Within PBEsol on HSE06 geometries, a vacancy on the Ga sublattice adjacent to a Si substitutional on Ga in GaAs (charge 0, spin 1, about C1 symmetry, nucleus: As with 3 Ga at 2.43 to 2.46 Å, 3.66 Å from the atom with the most spin) (remark: the ground state is unsure; rough, as it's sensitive to the k-mesh) is found to have a quadrupole coupling eQVzz/h of ⁷⁵As of -37.7 MHz.